Simulation summary

When a neutral aluminum-site vacancy (V$_{\mathrm{Al}}$) (site 2 of 2) in intermetallic UNi$_2$Al$_3$ [Cmmm, No. 65] (36-atom cell, from the pure elements) is calculated with SevenNet-0 (machine-learned potential), the formation energy is 1.69 eV.

When a neutral He interstitial in KNa2P [Pmmn] (32-atom cell, from the pure elements) is calculated with r2SCAN+rVV10 (remark: doubtful: it includes the strain energy of another functional's geometry), the formation energy is 0.27 eV.

When a neutral manganese-site vacancy (V$_{\mathrm{Mn}}$) in Mn2 Na3 O6 Sb1 [C2/m, No. 12] (48-atom cell, from the pure elements) is calculated with vdW-DF2 (remark: doubtful: it includes the strain energy of another functional's geometry), the formation energy is 0.51 eV.

We ran MACE-MPA-0 (machine-learned potential) on the neutral cadmium self-interstitial (Cd$_{\mathrm{i}}$) in aluminate sodalite Cd$_4$Al$_6$O$_{12}$Te (46-atom cell, from the pure elements) and found that its formation energy is 2.39 eV.

When neutral antisite gallium on the arsenic sublattice (Ga$_{\mathrm{As}}$) (site 3 of 5) in As5 Ga7 Sb2 [P1, No. 1] (28-atom cell, from the pure elements) is calculated with TM (remark: doubtful: it includes the strain energy of another functional's geometry), the formation energy is 1.70 eV.

When neutral antisite tellurium on the bromine sublattice (Te$_{\mathrm{Br}}$) in a sheet of Br1 Rh1 Te1 (36-atom cell, from the pure elements) is calculated with PBEsol (remark: doubtful), the formation energy is 1.19 eV.

When a neutral oxygen-site vacancy (V$_{\mathrm{O}}$) (site 7 of 8) in Cd4 Ge1 O16 Sn5 [P-1, No. 2] (26-atom cell, from the pure elements) is calculated with r2SCAN, the formation energy is 4.54 eV.

When a neutral aluminum-site vacancy (V$_{\mathrm{Al}}$) in Al1 As2 Ga2 N1 [Cm, No. 8] (36-atom cell, from the pure elements) is calculated with PET-OMat-S (machine-learned potential), the formation energy is 3.82 eV.

We ran PBEsol on a neutral nickel-site vacancy (V$_{\mathrm{Ni}}$) (next to 2 Ni, 2 Pt and 8 Zn) in intermetallic PtNi$_3$Zn$_4$ [Pmmm, No. 47] (32-atom cell, from the pure elements) and found that its formation energy is 1.09 eV.

We ran HSE06 on a neutral zirconium-site vacancy (V$_{\mathrm{Zr}}$) (site 2 of 2) in intermetallic Zr$_3$Ti$_3$Au$_2$ [Pmm2, No. 25] (32-atom cell, from the pure elements) (remark: doubtful: it includes the strain energy of another functional's geometry) and found that its formation energy is 2.04 eV.

When a neutral tin-site vacancy (V$_{\mathrm{Sn}}$) in intermetallic CaCuSn [Pnma, No. 62] (24-atom cell, from the pure elements) is calculated with r2SCAN, the formation energy is 2.13 eV.

When a neutral S interstitial in CuBiHfS4 [Imma] (28-atom cell, from the pure elements) is calculated with r2SCAN, the formation energy is 1.43 eV.

We ran PET-OMat-S (machine-learned potential) on neutral antisite gallium on the silver sublattice (Ga$_{\mathrm{Ag}}$) in intermetallic BaMg$_2$AgGa [I4mm, No. 107] (25-atom cell, from the pure elements) (remark: doubtful: it relaxed to a cell whose proportions differ from the given one's by over 8%) and found that its formation energy is -0.27 eV.

When a neutral boron-site vacancy (V$_{\mathrm{B}}$) in Al3 As5 B2 [I-4m2, No. 119] (50-atom cell, from the pure elements) is calculated with LDA (remark: doubtful: it includes the strain energy of another functional's geometry), the formation energy is 1.25 eV.

When neutral antisite germanium on the cobalt sublattice (Ge$_{\mathrm{Co}}$) in manganese cobalt germanide (MnCo$_2$Ge) [P4/mmm, No. 123] (32-atom cell, from the pure elements) is calculated with r2SCAN, the formation energy is 1.38 eV.

When a neutral bismuth-site vacancy (V$_{\mathrm{Bi}}$) (site 2 of 3) in Bi3 S1 Sb1 Te5 [Cm, No. 8] (30-atom cell, from the pure elements) is calculated with MS0 (remark: doubtful: it includes the strain energy of another functional's geometry), the formation energy is 2.77 eV.

We ran AM05 on a neutral nickel-site vacancy (V$_{\mathrm{Ni}}$) (site 2 of 3) in intermetallic CoNi$_7$ [P-6m2, No. 187] (24-atom cell, Ni-rich) (remark: doubtful: it includes the strain energy of another functional's geometry) and found that its formation energy is 2.20 eV.

When a neutral cadmium-site vacancy (V$_{\mathrm{Cd}}$) (site 2 of 4) in cadmium zinc sulfide (Cd$_7$ZnS$_8$) [Imm2, No. 44] (32-atom cell, from the pure elements) is calculated with r2SCAN+D4 (remark: doubtful: it includes the strain energy of another functional's geometry), the formation energy is 3.12 eV.

We ran PBEsol on a neutral tin-site vacancy (V$_{\mathrm{Sn}}$) (site 4 of 4) in Ge1 Si7 Sn8 [P-4, No. 81] (32-atom cell, from the pure elements) and found that its formation energy is 1.45 eV.

We ran PET-OMat-S (machine-learned potential) on a neutral Mo vacancy in Ti3Mo2Ni [P4/mmm] (24-atom cell, from the pure elements) and found that its formation energy is 1.72 eV.

When neutral antisite zinc on the aluminum sublattice (Zn$_{\mathrm{Al}}$) in zinc chromium aluminum oxide (Zn$_2$CrAl$_3$O$_8$) [R-3m, No. 166] (28-atom cell, from the pure elements) is calculated with HSE06 (remark: doubtful: it includes the strain energy of another functional's geometry), the formation energy is 6.30 eV.

When a neutral As interstitial in In7GaAs5Sb3 [R3m] (48-atom cell, from the pure elements) is calculated with PBEsol (remark: doubtful: it relaxed to a cell whose proportions differ from the given one's by over 8%), the formation energy is 2.10 eV.

When neutral hydrogen at an interstitial site (H$_{\mathrm{i}}$) in intermetallic Ta$_2$W$_4$Mo [R-3m, No. 166] (28-atom cell, from the pure elements) is calculated with PBEsol, the formation energy is 0.17 eV.

When a neutral Ta vacancy (site 2 of 2) in HfTa3C4 [Cmmm] (32-atom cell, from the pure elements) is calculated with PBEsol, the formation energy is 5.55 eV.